Simulation summary

| Compound | Space group | Method | Permittivity at 633 nm (ε1) | Permittivity at 633 nm (ε2) |
|---|---|---|---|---|
| In$_{2}$Au$_{9}$Sr | No. 166 | r2SCAN meta-GGA | -7.1 | 11 |